compound & case & functional & remark & result \\
\hline
geminal-silanol-terminated α-quartz SiO$_2$(0001) (9.7 OH nm⁻²) & etch step (*O)2SiF2 + CF2(g) → (*O)SiF2-CF2-*O (CF2 inserting into the Si-O back bond), A$_{cell}$ = 1.44 nm² & RPBE//r2SCAN+rVV10 & r2SCAN+rVV10 missed its lab check on barriers; a higher saddle may lie on the way & activation energy from the adsorbed state 1.64 eV; transition-state energy minus the sum of the isolated reactant energies 1.53 eV; ΔE‡_rev 1.01 eV \\
hydroxylated α-Al2O3(0001), with 15.3 bridging OH per nm² & reaction O-H* + InMe3 → O-InMe2* + CH4 (first ligand exchange), 1.37 nm² cell & ωB97M-V//r2SCAN+rVV10 & r2SCAN+rVV10 missed its lab check on barriers & activation energy from the adsorbed state 1.19 eV; ΔE‡ measured from the infinitely separated reactants -0.10 eV; backward barrier from the adsorbed products 1.63 eV \\
H-passivated Si(100)-2×1 with each dimer atom bonded to one H & reaction Si-H* + SiMe3(NMe2) → Si-SiMe3* + HNMe2 (SiMe3(NMe2) = (dimethylamino)trimethylsilane), in-plane cell area 1.18 nm² & r2SCAN+rVV10 & this method missed its lab check on barriers & activation barrier from the adsorbed state 1.22 eV; transition-state level, with the zero of energy at the separated reactants 0.77 eV \\
fluorinated wurtzite ZnO(10-10), with 11.9 F per nm² & ligand transfer F* + AlCl3 → Cl* + AlFCl2, which hands Cl to a top Zn atom (originally bonded to 4 F and 1 O), 1.34 nm² cell & RPBE//r2SCAN+rVV10 & r2SCAN+rVV10 missed its lab check on barriers; a higher saddle may lie on the way; a lower path may exist; other bonds change too; the surface is metastable, as it has a lower form & E$_a$ (relative to an intermediate) 0.56 eV; relative energy of the transition state, with the separated reactants as zero -0.67 eV; reverse activation barrier relative to an intermediate 1.12 eV; E$_a$,overall (largest rise from any state to a later one, incl. desorption) 1.38 eV \\
bare AlN(10-10) surface & reaction N2H4(g) → N2H3* + H* (dissociative adsorption; N2H3 goes to the Al atom and H to the N atom) at two bonded surface atoms (bare Al and bare N), in-plane supercell area 1.23 nm² & HSE06-D3(BJ)//r2SCAN+rVV10 & r2SCAN+rVV10 missed its lab check on barriers & activation energy from the adsorbed state 0.50 eV; ΔE‡ measured from the infinitely separated reactants -2.19 eV; backward reaction barrier 1.54 eV \\
a-TiO$_2$ slab with 4.1 surface OH per nm² & reaction OH* + Hacac → acac* + H2O (Hacac = acetylacetone (enol)), in-plane cell area 1.46 nm² & HSE06-D3(BJ)//r2SCAN+rVV10 & r2SCAN+rVV10 missed its lab check on barriers; one patch of a glass that a learned potential made & activation barrier from the adsorbed state 0.01 eV; transition-state level, with the zero of energy at the separated reactants -1.16 eV \\
H-covered Si(001)-2×1, with one Ge atom just under the site & reaction GeH4(g) + H* → GeH3* + H2(g) (exchange with a surface group; the molecule's Ge atom gives one of its own H atoms to the leaving group, and takes the surface's) at a surface Si atom, 2.36 nm² cell & r2SCAN+rVV10 & not checked against measurements; a lower path may exist & activation energy from the adsorbed state 2.08 eV; ΔE‡ measured from the infinitely separated reactants 1.89 eV; backward barrier from the adsorbed products 2.22 eV; E$_a$,overall incl. desorption (largest energy increase from any state to a later one) 2.08 eV \\
H-passivated 4H-SiC(0001) with one H atom per top-layer Si & reaction Si-H* + RuCp2 → Si-Ru(C5H5)* + CpH (RuCp2 = bis(cyclopentadienyl)ruthenium), in-plane cell area 0.98 nm² & rev-vdW-DF2//r2SCAN+rVV10 & r2SCAN+rVV10 missed its lab check on barriers; a higher saddle may lie on the way; on the hexagonally stacked one of this polytype's two terraces & activation barrier from the adsorbed state 3.00 eV; transition-state level, with the zero of energy at the separated reactants 2.63 eV \\
Ru(0001), with a quarter layer of O in hcp hollows (2×2) & reaction Pt(MeCp)Me3 → C9H15Pt* + H* (dissociative adsorption), 1.01 nm² cell & RPBE//r2SCAN+rVV10 & r2SCAN+rVV10 missed its lab check on barriers & activation energy from the adsorbed state 1.47 eV; ΔE‡ measured from the infinitely separated reactants 1.83 eV; backward reaction barrier 0.09 eV; overall barrier height, largest energy difference between any state and a later, higher one 1.83 eV \\
a-HfO$_2$ slab with 6.7 surface OH per nm² & reaction C3H7Cl2OSi* + H* → C3H8Cl2OSi at a full inhibitor layer of trichloro(propyl)silane (bound by Si(nPr)Cl3 + H* → SiC3H7Cl2* + HCl; 2.5 per nm²), in-plane cell area 1.19 nm² & r2SCAN+rVV10 & this method missed its lab check on layers' densities and losses; one patch of a glass that a learned potential made & activation energy (E$_{act}$) 1.13 eV; energy change of reaction, with the products still adsorbed 1.08 eV; reaction energy ΔE, products fully separated 2.61 eV; energy required to desorb the gaseous product 1.54 eV \\
a-MoO$_3$ with 4.1 OH/nm² (Mo native oxide model) & reaction O-H* + Ru(EtCp)(NC4H4) → O-Ru(EtCp)* + pyrrole (Ru(EtCp)(NC4H4) = (ethylcyclopentadienyl)(pyrrolyl)ruthenium), in-plane cell area 1.46 nm² & rev-vdW-DF2//r2SCAN+rVV10 & r2SCAN+rVV10 missed its lab check on barriers; from a constrained structure, not a true saddle; one patch of a glass that a learned potential made & activation barrier from the adsorbed state 0.52 eV; transition-state level, with the zero of energy at the separated reactants -0.79 eV \\
amorphous Si$_3$N$_4$ substrate (NH$_2$ density 4.3/nm², NH density 4.3/nm²) after HCl-eliminating chemisorption of the WCl$_5$ precursor on N-H* to give N-WCl$_4$* & reaction WCl4* + H2 → WHCl3* + HCl, in-plane cell area 1.16 nm² & rev-vdW-DF2//r2SCAN+rVV10 & not checked against measurements; its edge-sharing tetrahedra may be unusually reactive; one patch of a glass that a learned potential made; the slab has a lower form & activation barrier from the adsorbed state 1.16 eV; transition-state level, with the zero of energy at the separated reactants 1.13 eV; reaction energy from the separated reactants to the adsorbed products 0.75 eV; E(separated products) − E(separated reactants) 1.22 eV; energy required to desorb the gaseous product 0.47 eV \\
monolayer MoS2, with one top S in 16 missing & etch step SOCl2(g) → Cl (on 3 Mo) + SOCl (near the surface, with no covalent bond to it) (SOCl2 breaking its S-Cl bond), 1.40 nm² cell & r2SCAN+rVV10 & not checked against measurements; the path was followed in a higher electronic state & activation energy from the adsorbed state 0.23 eV; transition-state energy minus the sum of the isolated reactant energies -0.17 eV; ΔE‡_rev 1.05 eV; ΔE‡_overall (maximum of E$_j$ − E$_i$ with state j after state i) 0.23 eV \\
hydroxylated m-ZrO$_2$(-111) with 4.5 bridging OH/nm² & reaction O-H* + Ru(dmpd)2 → O-Ru(dmpd)* + Hdmpd (Ru(dmpd)2 = bis(2,4-dimethylpentadienyl)ruthenium), in-plane cell area 1.33 nm² & optB88-vdW//r2SCAN+rVV10 & r2SCAN+rVV10 missed its lab check on barriers & activation barrier from the adsorbed state 1.21 eV; transition-state level, with the zero of energy at the separated reactants 0.05 eV \\
Cu$_2$O(100) with 5.6 bridging OH/nm² (model of native copper oxide) & reaction O-H* + AlMe2(OiPr) → O-AlMe(OiPr)* + CH4 (AlMe2(OiPr) = isopropoxodimethylaluminium), in-plane cell area 1.43 nm² & HSE06-D3(BJ)//r2SCAN+rVV10 & r2SCAN+rVV10 missed its lab check on barriers; includes a rearrangement of the surface & activation barrier from the adsorbed state 0.66 eV \\
hydroxylated bixbyite In$_2$O$_3$(111) with 3.4×10¹⁴ cm⁻² bridging OH groups & reaction O-H* + O-ZnEt* → (O)2Zn* + C2H6 (later ligand exchange; following O-H* + ZnEt2 → O-ZnEt* + C2H6; the grafted Zn is bonded to one O and one OH of the surface), in-plane supercell area 1.78 nm² & RPBE//r2SCAN+rVV10 & r2SCAN+rVV10 missed its lab check on barriers; may be largely strain; the saddle covers only part of the step & forward reaction barrier, E$_a$,fwd 1.73 eV; backward barrier from the adsorbed products 0.65 eV \\
hydroxylated (0001) slab of hexagonal La$_2$O$_3$ bearing 10.0 OH per square nanometer of surface & reaction O-H* + SiMe3(NMe2) → O-SiMe3* + HNMe2 (first ligand exchange), in-plane supercell area 1.20 nm² & ωB97M-V//r2SCAN+rVV10 & r2SCAN+rVV10 missed its lab check on barriers; a higher saddle may lie on the way & activation energy from the adsorbed state 1.09 eV; ΔE‡ measured from the infinitely separated reactants 0.30 eV; backward barrier from the adsorbed products 2.07 eV; E$_a$,overall incl. desorption (largest energy increase from any state to a later one) 1.09 eV \\
(0001) surface of InN, hydrogen-terminated away from the reaction site & reaction GaH(g) + NH2* → NH(GaH2)* (insertion in a surface bond) at a surface In atom, H-covered to 0.75 monolayer, next to an H-covered In, 1.30 nm² periodic surface cell & r2SCAN+rVV10 & not checked against measurements; a lower path may exist; the surface rearranged as it relaxed & activation energy from the adsorbed state 2.64 eV; ΔE‡ measured from the infinitely separated reactants -0.38 eV; backward reaction barrier 1.47 eV \\
clean Si(001)-(2×1) with one subsurface Sn atom just below the reaction site & reaction PH3(g) → PH2* + H* (dissociative adsorption) at the two atoms of one dimer (bare Si and bare Si), in-plane supercell area 2.36 nm² & r2SCAN+rVV10 & this method missed its lab check on barriers; the adsorbed state is at another site & activation energy from the adsorbed state 0.75 eV \\
hydrogen-passivated Ge(100)-2×1 surface with one hydrogen atom on each dimer atom & etch step (*Ge)2(*GeH)GeH + HBr(g) → (*Ge)2GeHBr + *GeH2 (HBr breaking the Ge-Ge dimer bond), A$_{cell}$ = 1.28 nm² & r2SCAN+rVV10 & this method missed its lab check on barriers; a lower path may exist & activation energy from the adsorbed state 1.16 eV; transition-state energy minus the sum of the isolated reactant energies 0.99 eV; ΔE‡_rev 1.72 eV; ΔE‡_overall (maximum of E$_j$ − E$_i$ with state j after state i) 1.16 eV \\
OH-terminated β-Ga$_2$O$_3$(010) with 5.8 terminal OH/nm² plus 5.8 bridging OH/nm² & reaction O-H* + MgCp2 → O-Mg(C5H5)* + CpH (first ligand exchange), in-plane supercell area 1.37 nm² & RPBE//r2SCAN+rVV10 & r2SCAN+rVV10 missed its lab check on barriers; a higher saddle may lie on the way & activation energy from the adsorbed state 0.26 eV; ΔE‡ measured from the infinitely separated reactants 0.61 eV; backward barrier from the adsorbed products 0.81 eV; E$_a$,overall incl. desorption (largest energy increase from any state to a later one) 0.61 eV \\
Cu(111) (clean surface) & reaction BuPO3H2 → C4H10O3P* + H* (by C-H scission; BuPO3H2 = butylphosphonic acid), in-plane cell area 1.48 nm² & RPBE//r2SCAN+rVV10 & r2SCAN+rVV10 missed its lab check on barriers & activation barrier from the adsorbed state 1.98 eV; transition-state level, with the zero of energy at the separated reactants 2.20 eV \\
amorphous WO3 with 4.1 OH per nm² (a model of tungsten's native oxide) & reaction OH* + BuSH → SBu* + H2O (BuSH = butanethiol), 1.46 nm² cell & rev-vdW-DF2//r2SCAN+rVV10 & r2SCAN+rVV10 missed its lab check on barriers; from a constrained structure, not a true saddle; one patch of a glass that a learned potential made & activation barrier from the adsorbed state 1.28 eV; transition-state level, with the zero of energy at the separated reactants 0.46 eV \\
bare TiN(100) surface & reaction InCp → In* + C5H5* (InCp = (cyclopentadienyl)indium), in-plane cell area 1.16 nm² & r2SCAN+rVV10 & this method missed its lab check on barriers; a lower path may exist; its electronic state is in doubt & activation barrier from the adsorbed state 0.38 eV \\
W(110) with 3.5 O per nm² on its terrace & etch step *WO + *O → WO2(g) (the W is an adatom, and takes O from the terrace), 1.13 nm² cell & r2SCAN+rVV10 & not checked against measurements & ΔE‡ 0.52 eV; reverse activation barrier relative to an intermediate 0.45 eV; E$_a$,overall (largest rise from any state to a later one, incl. desorption) 6.39 eV \\